Simulation summary

Q: What does rev-vdW-DF2 give for an ordered monolayer of the phosphonic acid C8H19O3P (R-PO(OH)2 → RPO3* + H2, R = octyl) on bare Ru(0001) surface (Γ = 3.17 molecules nm⁻², 1/cell)?
A: The number of gauche dihedrals in the tail chains is 0 per cell, the average number of molecule–surface bonds is 3 per molecule and the average distance from the adsorbate's O to the surface Ru atoms it is bonded to is 2.06 Å.

Q: What does transition-state theory on HSE06-D3(BJ)//r²SCAN+rVV10 (no better than guessing on published processes) give for the initial uptake of PCl3 with no inhibitor on bare Si(100), with buckled dimers (p(2×2)) versus methylated amorphous SiO2 (a model of SiOCH), with 2.8 Si-CH3 and 1.4 OH per nm² (under 10 Pa of precursor) (remark: r2SCAN+rVV10 missed its lab check on sticking probabilities; first steps on ideal surfaces, not a film's selectivity; one patch of a glass that a learned potential made; the slab may have a lower form; this approach missed its lab check on selectivity; uptake on bare Si may be too high)?
A: The number of orders of magnitude by which the uptake rate on bare Si exceeds that on SiOCH at 400 °C is 12.0, the number of orders of magnitude by which the uptake rate on bare Si exceeds that on SiOCH at 500 °C is 11.0 and the number of orders of magnitude by which the uptake rate on bare Si exceeds that on SiOCH at 600 °C is 10.2.

Q: What does r²SCAN-D4//ωB97X-D3(BJ) give for the gas-phase ion-pair formation e⁻ + BMe(OtBu) → BMe⁺ + OtBu⁻ + e⁻ (remark: not checked against measurements)?
A: The thermochemical threshold at 0 K is 11.60 eV.

Q: What does DFT-LDA give for antipolar orthorhombic (Pbca) ZrO2 with Y on 6.25% of the cation sites and compensating vacancies on 1.56% of the O sites (clamped to the polar phase's (001) plane at 0% biaxial strain, in its own lowest orientation, one quasi-random Zr30Y2O63 cell) (remark: not checked against measurements)?
A: The shortest pseudocubic lattice parameter is 5.013 Å, the pseudocubic lattice parameter bpc, with apc ≤ bpc ≤ cpc is 5.032 Å and the longest edge of the pseudocubic cell is 5.220 Å.

Task: estimate the r²SCAN result for an In atom (neighbours O at 2.14, 2.14, 2.18, 2.23, 2.34 and 2.35 Å; nearest metal In at 3.13 Å; 4.42 Å from the defect) at an O vacancy (charge +1; the missing O was bonded to 3 In; nearest metals In at 2.0 Å, In at 2.0 Å, In at 2.2 Å, Ga at 3.5 Å and Zn at 3.7 Å) in a-InGaZnO (In:Ga:Zn = 3:1:2) (remark: a learned potential made the glass; this form is never the stable one in HSE06).
Answer: s contribution to the local spin moment in the PAW sphere 0.004 electrons, p component of the local spin magnetization in the PAW sphere 0.002 electrons and local d spin magnetization in the PAW sphere 0.001 electrons

Q: What does harmonic transition-state theory on r²SCAN+rVV10//rev-vdW-DF2 give for C₂H₆_ad → C₂H₅_ad + H_ad on Al-terminated γ-TiAl (110) (remark: the same calculation in rev-vdW-DF2 missed its lab check on barriers; a lower minimum than the products' lies just after the saddle; the slab's lower magnetic state isn't used)?
A: The log10 of the site-normalized backward rate constant in s⁻¹ at unit coverages, 300 °C is 1.7.

Task: estimate the r²SCAN molecular dynamics result for the recoil ejection of H from the surface of Si(111), with one CH3 on each top Si atom (outermost H atom with 1 H-C bond to the surface, 5.272 eV recoil along the outward surface normal, 1.15 nm² cell, 0 K, single trajectory).
Answer: H height change z(1.75 fs) − z(0) 0.54 Å, H height change z(3.84 fs) − z(0) 1.05 Å, H height change z(6.77 fs) − z(0) 1.53 Å, H height change z(13.08 fs) − z(0) 2.03 Å and H height change z(27.53 fs) − z(0) 2.53 Å

Q: What does transition-state theory on rev-vdW-DF2//r²SCAN+rVV10 give for the reaction Hf(MeCp)2Me2 → Hf(MeCp)2Me* + Me* (Hf(MeCp)2Me2 = dimethylbis(methylcyclopentadienyl)hafnium) on clean Pt(111) surface (in-plane cell area 1.07 nm², pressure of the gas 10 Pa) (remark: this method missed its lab check on sticking probabilities; a lower, reacted state exists; its electronic state is in doubt; with estimated vibrations)?
A: The log₁₀ of the net reaction rate per surface site (s⁻¹) at 150 °C, side reactions ignored is 4.1, the log₁₀ of the net reaction rate per surface site (s⁻¹) at 250 °C, side reactions ignored is 4.1, the log₁₀ of the net reaction rate per surface site (s⁻¹) at 350 °C, side reactions ignored is 4.0 and the log₁₀ of the net reaction rate per surface site (s⁻¹) at 450 °C, side reactions ignored is 2.4.

Task: estimate the scalar-relativistic r²SCAN result for the Na + Ta system (two neutral atoms in free space) (lowest-lying state found, measured from the free-atom dissociation limit) (remark: not checked against measurements; lacks spin-orbit coupling, which matters here).
Answer: E_int at R = 2.6 Å -0.524 eV

Task: estimate the transition-state theory on rev-vdW-DF2//r²SCAN+rVV10 (no better than guessing on published processes) result for the initial uptake of tricarbonyl(trimethylenemethane)ruthenium after the inhibitor ethanol (100 Pa; a layer with a one-molecule gap in each cell wherever it stays) on clean TiN(100) vs. amorphous Si₃N₄ (4.3 NH₂/nm², 4.3 NH/nm²) (under 10 Pa of precursor) (remark: this method missed its lab check on sticking probabilities; first steps on ideal surfaces, not a film's selectivity; one patch of a glass that a learned potential made; the limits are for a further step that takes 1 s or no time; the slab has a lower form; this approach missed its lab check on selectivity; uptake on Si3N4 is rough; uptake on TiN(100) may be too low).
Answer: lower-bound log₁₀ uptake-rate ratio, TiN(100)/Si₃N₄, at 150 °C -23.2, lower-bound log₁₀ uptake-rate ratio, TiN(100)/Si₃N₄, at 250 °C -21.3, lower-bound log₁₀ uptake-rate ratio, TiN(100)/Si₃N₄, at 350 °C -19.9, log10(r_TiN(100)/r_Si₃N₄) upper bound (150 °C) -9.1, log10(r_TiN(100)/r_Si₃N₄) upper bound (250 °C) -6.4 and log10(r_TiN(100)/r_Si₃N₄) upper bound (350 °C) -5.7

Q: What does a collision-limit estimate on ωB97M(2)//PBE0-D3(BJ) give for the gas-phase reaction HfCl4(PH3) → HfCl4 + PH3 (remark: not checked against measurements; at the collision or kT/h limit)?
A: The upper limit of log10 k∞ (k∞ in s⁻¹) at 300 °C is 13.1.

Task: estimate the PBEsol on HSE06 geometries result for the mean line of the regular Zr atoms inside the amorphous Hf0.5Zr0.5O2 in a stack of Hf₀.₅Zr₀.₅O₂/SiO₂ (IL)/Si(001) (remark: one small model of the interface).
Answer: SD of the initial-state Zr 3d CLS over atomic sites 0.20 eV

Task: estimate the a collision-limit estimate on ωB97M(2)//PBE0-D3(BJ) result for the gas-phase reaction Ca(OAc)2 → Ca(OAc) + OAc (remark: not checked against measurements).
Answer: upper limit of log10 k∞ (k∞ in s⁻¹) at 200 °C -40.5, upper limit of log10 k∞ (k∞ in s⁻¹) at 300 °C -30.0 and upper limit of log10 k∞ (k∞ in s⁻¹) at 400 °C -22.7

Task: estimate the ωB97M-V/SMD//B3LYP-D4 result for the Ge(SiH₃)(OH)₂-SiH₃ + H₂SO₅ reaction in water (Ge–Si bond oxidation, cluster model of SiGe) (3 extra waters included explicitly, relative to the preassociated etchant at 1 M, multistep oxidation path) (remark: this method missed its lab check; a lower path may exist; ωB97M-V's barriers for Ge and SiGe are far above those from measured etch rates).
Answer: gas-phase ΔEel part of the activation Gibbs energy at 25 °C 41.8 kJ/mol, implicit solvation term in ΔG‡ (25 °C) -0.9 kJ/mol, zero-point energy contribution to the Gibbs free energy of activation at 25 °C 0.1 kJ/mol, thermal enthalpy component of the free energy barrier at 25 °C 1.0 kJ/mol and entropic contribution (−TΔS‡) to the Gibbs free energy of activation at 25 °C 52.3 kJ/mol

Q: What does r²SCAN give for the C interstitial in β-silicon nitride (charge +1, C1 symmetry, local vibrational mode: the 2nd highest of 2, mostly of atoms other than the defect's C, in a phonon gap) (remark: may lie within the host's longitudinal optical band)?
A: The modal KE fraction (N neighbour, 1.53 Å from defect C) is 0.42, the fractional contribution of the defect's carbon atom to the kinetic energy of the mode is 0.06, the modal KE fraction (N neighbour, 1.36 Å from defect C) is 0.05 and the kinetic energy fraction of the mode localized on a Si neighbor at 1.82 Å from the defect C is 0.03.

Q: What does r²SCAN+rVV10 give for Ge on In's site beside a vacancy of Se in free-standing monolayer InSe (remark: such values missed their lab check)?
A: The (2+/1+) thermodynamic transition level above the valence band edge is -0.70 eV, the (2+/1+) thermodynamic transition level below the conduction band edge is 2.77 eV, the (+2/+1) transition level referenced to vacuum is -6.97 eV, the (1+/0) thermodynamic transition level above the valence band edge is 0.77 eV, the (1+/0) thermodynamic transition level below the conduction band edge is 1.30 eV and the (+1/0) transition level referenced to vacuum is -5.50 eV.

Task: estimate the r²SCAN result for a Ga atom (bonded to 4 O; 3.75 Å from the defect) at interstitial H (charge -1; as a hydroxyl; nearest metals Zn at 2.4 Å, Zn at 2.5 Å, Zn at 2.6 Å, Zn at 2.8 Å and Ga at 2.8 Å) in a-GaZnO (Ga:Zn = 2:1) (remark: such values missed their lab check; a learned potential made the glass; metals trap two of the electrons, and in HSE06 such forms are almost never as stable as charge +1; includes a lasting rearrangement of the glass).
Answer: NQCC C_Q for Ga-71 13.8 MHz and EFG asymmetry parameter η 0.84

Task: estimate the HISS result for interstitial H next to interstitial N in monoclinic HfO2 (P21/c) (net spin 1 μB at charge -1 and 0 μB at charge -2, in a metastable form at charge -2) (remark: one charge is never the lowest (negative U); the same atoms are lower as another defect; such values missed their lab check).
Answer: photon energy of vertical emission on electron capture at charge -1, if radiative 1.33 eV and vertical photoionization energy for electron emission from charge state -2 4.84 eV

Task: estimate the LAK on r²SCAN geometries result for an O atom (bonded to 4 In; 3.04 Å from the defect) at an O vacancy holding one H (charge -1; as H on metal; the missing O was bonded to 1 In, 1 Ga and 1 Zn; nearest metals Ga at 1.4 Å, In at 1.8 Å, Zn at 2.2 Å, In at 3.2 Å and Zn at 3.3 Å) in a-InGaZnO (In:Ga:Zn = 4:2:3) (remark: such values missed their lab check; a learned potential made the glass; it may ionize in a larger cell; metals trap two of the electrons, and in HSE06 such forms are almost never as stable as charge +1).
Answer: ¹⁷O C_Q -2.59 MHz

Task: estimate the HSE result for theta-CuGa₂ (remark: not checked against measurements).
Answer: (ρ₀λ)_a, constant mean free path 8.95 ×10⁻¹⁶ Ω m², ρ₀λ product along c (constant mean free path approximation) 13.4 ×10⁻¹⁶ Ω m² and direction-averaged ρ₀λ product (constant mean free path approximation) 10.1 ×10⁻¹⁶ Ω m²

Task: estimate the LAK on r²SCAN geometries result for an H atom (neighbours In at 1.85 Å (which has 5 O), In at 2.04 Å (5 O); nearest O at 2.44 and 2.69 Å) at an O vacancy holding one H (charge +1; as H on metal; the missing O was bonded to 3 In; nearest metals In at 1.9 Å, In at 2.2 Å, In at 2.3 Å, Ga at 2.9 Å and Ga at 3.5 Å) in amorphous InGaZnO4 (cooled at 3 K/ps) (remark: such values missed their lab check, which had only other elements; a learned potential made the glass).
Answer: ²H NMR quadrupolar coupling parameter C_Q 0.061 MHz and EFG asymmetry parameter η 0.22

Task: estimate the HSE06 + transition-state theory with a kT/h prefactor result for an O vacancy near the interface of amorphous Al2O3 on bixbyite In2O3(001) (1.1 Å into the amorphous Al2O3 from interface 2, total charge +1, reaction: H in the O vacancy → the vacancy + H on a nearby anion) (remark: one path at one site in one model; an end point may not be fully relaxed; more than one step, with one saddle converged; the path dips below its start; not checked against measurements).
Answer: log10 of the forward rate constant (s⁻¹) from the ZPE-corrected barrier at 125 °C -9.1 and log10 of the forward rate constant (s⁻¹) from the ZPE-corrected barrier at 400 °C 0.1

Q: What does r²SCAN give for an In atom (bonded to 5 O at 2.06 to 2.37 Å) in a-InGaO (In:Ga = 1:1) (defect-free, melt-quenched sample 4) (remark: such values missed their lab check, which had only other elements; a learned potential made the glass)?
A: The indium-115 quadrupolar coupling C_Q is 203 MHz and the EFG asymmetry parameter η is 0.70.

Task: estimate the GGA-PBEsol result for HfO₂ (polar orthorhombic, No. 29) doped with V on 3.12% of cation sites and N on 1.56% of anion sites (σ = 0, one Hf₃₁VO₆₃N SQS supercell, coherent polarization reversal with polar/spacer layer exchange) (remark: not checked against measurements).
Answer: ferroelectric switching barrier 76.4 meV per formula unit, energy difference between the reversed and initial states at fixed dopant positions 8.8 meV per formula unit and half of the polarisation reversal 2P_s along the c-axis 52.0 μC/cm2

Q: What does RPBE ΔSCF on r²SCAN+rVV10 geometries give for a Cl atom (in ClGe; bonded to Ge) of reacted GeCl4 (split into ClGe (on Ir) and 3 × Cl (on Ir)) on Ir(111), with a quarter layer of O in fcc hollows (2×2) (coverage 0.98 per nm²) (remark: its lab check passed, but had no case like this; other products may be lower)?
A: The EB(Cl 2p3/2) (EF = 0, calibrated to one experimental line) is 198.33 eV.

Task: estimate the a collision-limit estimate on PBE0-D3(BJ) with Lindemann falloff result for the gas-phase reaction Al(N(CH3)2)2F → Al(N(CH3)2)F + N(CH3)2 (remark: not checked against measurements).
Answer: log10 of the upper limit to the rate constant in s⁻¹ at 300 °C in 100 Pa of N₂ -12.9

Task: estimate the CCSD(T)//ωB97X-D3(BJ) result for the gas-phase reaction e + Mg(OH)₂ → OH⁺ + Mg(OH) + 2e (remark: not checked against measurements).
Answer: thermochemical threshold at 0 K 17.66 eV

Q: What does scalar-relativistic ωB97M-V give for an isolated pair of neutral Cr and Pd atoms (lowest electronic state found, head-on collision, by centre-of-mass energy) (remark: not checked against measurements)?
A: The r_min(E = 1000 eV) is 0.600 Å and the r_min(E = 3000 eV) is 0.4185 Å.

Task: estimate the HSE06 on r²SCAN geometries result for an In atom (neighbours O at 2.03, 2.12, 2.20, 2.22 and 2.25 Å; nearest metal Zn at 3.14 Å; 2.03 Å from the defect) at an O vacancy holding one H (charge 0; as H on metal; the missing O was bonded to 2 In, 1 Ga and 1 Zn; nearest metals In at 2.0 Å, In at 2.0 Å, In at 2.6 Å, In at 3.3 Å and Ga at 3.5 Å) in a-InGaZnO (In:Ga:Zn = 5:1:3) (remark: not checked against measurements; a learned potential made the glass; the structure isn't a minimum in HSE06; it may ionize in a larger cell; this method's Ga and In couplings were 30 to 70% too small in two measured radicals; the isotropic part lacks core polarization; this form is never the stable one in HSE06).
Answer: ¹¹⁵In Fermi contact hyperfine coupling 1007 MHz, A_min(¹¹⁵In) (hyperfine principal value of smallest magnitude) 970 MHz, intermediate-magnitude principal value of the ¹¹⁵In hyperfine tensor 972 MHz and ¹¹⁵In hyperfine interaction along the principal axis of strongest coupling 1079 MHz

Q: What does r²SCAN+rVV10 give for antipolar Pbca-HfO₂ with 6.25% of the host cations replaced by silicon (in-plane lattice fixed to the polar phase's (001) plane at 0% biaxial strain, most stable orientation of this phase, one Hf₃₀Si₂O₆₄ special quasirandom structure)?
A: The effective number of nearest neighbors of Si is 4.6, the average bond length lav of Si is 1.770 Å, the effective number of nearest neighbors of Hf is 6.8, the average bond length lav of Hf is 2.139 Å, the effective number of nearest neighbors of O is 3.2 and the average bond length lav of O is 2.095 Å.

Q: What does r²SCAN+rVV10 give for the reaction Si-O + HF → Si-F + H-O of one molecule with one Si-O bond in SiO₂ (amorphous, densified) (transition state for attack on a representative 1.62 Å Si–O bond, attacked Si coordinated by 4 O, leaving O by 2 Si at 139° to that bond) (remark: the glass is a bond-switching model; the attacked bond doesn't fully break)?
A: The net Bader charge of the silicon atom under attack is 3.27 e, the net Bader charge on the departing O is -1.56 e, the partial charge (Bader) on the molecule's F is -0.82 e and the Bader effective charge of the H atom that undergoes transfer is 0.68 e.

Task: estimate the unimolecular rate theory on CCSD(T)//PBE0-D3(BJ) result for gaseous Cu(P(CH3)3)(acac) (10 Pa in 100 Pa of N2, acac: acetylacetonate) (remark: the same calculation in ωB97M-V missed its lab check on main-group rates).
Answer: log10(k_max / s⁻¹) for total one-step unimolecular decomposition at 100 °C, with k_max an upper bound -6.8, log10(k_max / s⁻¹) for total one-step unimolecular decomposition at 200 °C, with k_max an upper bound -1.6, log10(k_max / s⁻¹) for total one-step unimolecular decomposition at 300 °C, with k_max an upper bound 1.8, log10(k_max / s⁻¹) for total one-step unimolecular decomposition at 400 °C, with k_max an upper bound 4.1 and temperature at which the upper bound on the total single-step unimolecular decomposition rate constant reaches 0.01 s⁻¹ 190 °C